Computed values

Task: estimate the r2SCAN with half a core hole result for an O atom (of a hydroxyl; neighbours Zn at 1.95 Å (which has 4 O), In at 2.11 Å (6 O), In at 2.41 Å (6 O); H at 0.979 Å; 0.98 Å from the defect) at interstitial H (charge +1; as a hydroxyl; nearest metals Zn at 2.3 Å, Zn at 2.5 Å, In at 2.5 Å, In at 2.6 Å and In at 2.8 Å) in amorphous InGaZnO4 (a-InGaZnO4) (broadening width 1 eV, energies corrected to reproduce the experimental peak in ZnO) (remark: such values missed their lab check; a learned potential made the glass).
Answer: onset of the O K-edge absorption (where the cross-section reaches 0.25 Mb) 533.56 eV, centroid of the O K-edge absorption (over 528 to 548 eV) 540.28 eV, peak energy of the O K-edge absorption (1st of 3 peaks) 536.8 eV, peak energy of the O K-edge absorption (2nd of 3 peaks) 540.0 eV and peak energy of the O K-edge absorption (3rd of 3 peaks) 542.9 eV

Task: estimate the LAK on r2SCAN geometries result for an O atom (bonded to 3 In and 1 Ga at 1.87 to 2.22 Å) in amorphous multicomponent oxide with In, Ga and Zn cations in a mole ratio of 3:1:1 (quenched, defect-free, sample ID 3) (remark: such values missed their lab check; a learned potential made the glass; the sign means little, as η is near 1).
Answer: quadrupole coupling C_Q of ¹⁷O 2.25 MHz

Task: estimate the HSE06 result for a vacancy of Al in θ-Al2O3 in C2/m (charge -1, spin 1, on the Al site with 4 O at a mean 1.77 Å, about C2h symmetry, nucleus: Al with 4 O at 1.73 to 1.80 Å, 3.2 Å from the atom with the most spin, mean of 2 alike) (remark: the isotropic part lacks core polarization).
Answer: principal ²⁷Al hyperfine value (smallest in size) 0.37 MHz, principal ²⁷Al hyperfine value (middle in size) -0.49 MHz and principal ²⁷Al hyperfine value (largest in size) -0.53 MHz

Task: estimate the PBEsol result for the band of the bend of OH bonded to Si (one mode per cell) at the reacting site after the step O-HfCl3* + H2S → O-HfCl2(SH)* + HCl (earlier: HfCl4 binds at O-H and loses Cl as HCl) on low-cristobalite SiO2(101) (single-silanol coverage: 4.9 nm⁻²) (in-plane cell area of 1.6 nm²) (remark: such values missed their lab check in r2SCAN+rVV10; the product may have lower forms).
Answer: harmonic wavenumber 1016 cm-1

Q: What does r2SCAN give for a N_i center in hexagonal Ru in P63/mmc (most favorable position, N 6-fold coordinated by Ru)?
A: The Bader charge of N is -1.09 e and the Bader volume of N is 6.9 Å³.

Task: estimate the CCSD(T)//PBE0-D3(BJ) result for the gas-phase reaction vtms → SiH(CH3)3 + C2H2 (vtms: vinyltrimethylsilane, SiC5H12) (remark: not checked against measurements).
Answer: reaction enthalpy at 298 K 174.9 kJ/mol

Q: What does r2SCAN+rVV10 give for MeOH adsorbed on hydroxylated monoclinic HfO2(-111), with 2.3 terminal OH, 2.3 bridging OH and 2.3 H2O per nm² (coverage 0.76 per nm², intact) (remark: not checked against measurements)?
A: The adsorption energy (negative if bound) is -1.21 eV.

Task: estimate the r2SCAN+rVV10 result for Co_6 cluster on the clean NiAl(110) surface (unreacted with the surface) (remark: this method missed its lab check).
Answer: energy of the heaped or upright form less the flat-lying form 0.22 eV

Task: estimate the PBEsol ΔSCF on r2SCAN+rVV10 geometries result for an O atom (bonded to 2 Si of the surface) of reacted RuO4 (split into O2Ru (on Si) and 2 × O (on Si)) on Si(100)-(2×1):H with H–Si–Si–H dimers (coverage 0.85 × 10¹⁴ cm⁻²) (remark: not checked against measurements; other products may be lower).
Answer: core-level O 1s binding-energy shift (relative to O bonded to Ru in gaseous RuO4) -3.55 eV

Q: What does r2SCAN+rVV10//rev-vdW-DF2 give for the conversion of adsorbed CCHCHCHCC and adsorbed oxygen into adsorbed CCCHCHCC and adsorbed OH on Mo(321) (remark: not checked against measurements)?
A: The reaction energy (each species adsorbed separately) is 0.57 eV.

Q: What does r2SCAN give for a Cr_Ti center in macedonite (PbTiO3)?
A: The local moment on the Cr atom (charge -1, in its PAW sphere) is 2.57 μB.

Q: What does r2SCAN give for the bcc Mo(110) / fluorite PtAl2(110) junction (listed from the bottom up, matched at 14:4 surface cells, strained by up to 2.5%, each crystal's close-packed rows turned from the last one's by 14°) (remark: this method missed its lab check; an idealized interface)?
A: The work of adhesion (between the lower Mo and the upper PtAl2) is 3.33 J/m².

Task: estimate the r2SCAN result for a freestanding 1.13-nm-thick (110)-oriented thin film of tetragonal Mo1 Si2 in I4/mmm (5 layers of atoms, upper face decorated with ordered hydrogen adatoms at an areal density of 5.6 nm⁻²).
Answer: density of states at the Fermi level (per atom of the conductor) 0.227 states/(eV atom)

Q: What does optB88-vdW//rev-vdW-DF2 give for the dissociation of adsorbed AlH(CH3)Cl into adsorbed AlHCl and CH3 on the Al-terminated RuAl(100) surface (remark: this method puts whole depositions too far uphill)?
A: The reaction energy (each species adsorbed separately) is 0.51 eV.